1. ruthenium (P63/mmc), ordered alloy with Mo substituting for 1 of 16 Ru atoms, cell formula Ru15Mo, SG P-6m2, charge 0, tensile axis [0001], other σ_ij = 0: r²SCAN transverse strain along [2-1-10] at 11% tensile strain -1.9 %, transverse strain along [2-1-10] at 11.4% tensile strain -2.0 %, transverse strain along [2-1-10] at 11.8% tensile strain -2.0 %, transverse strain along [2-1-10] at 12.5% tensile strain -2.2 %